{"formula": "NiSe2", "sg": "Pbca", "xc": "PET-OMat-S (machine-learned potential)", "remark": "doubtful: it includes the strain energy of another functional's geometry", "E − E_pyrite [meV per atom]": 0.230}
{"formula": "SnTe2", "sg": "Pa-3", "case": "started as Pbca", "xc": "TPSS", "E − E_pyrite [meV per atom]": 0.000}